First-principles data

Compound	Space group	Functional	Density of states at the Fermi level with spin-orbit coupling [per eV per atom]	Cohesive energy including spin-orbit coupling [eV per atom]
Mg2Ir3P	R-3m	r2SCAN	0.42	4.83
LaIr2Al2	P4/nmm	r2SCAN	0.44	5.71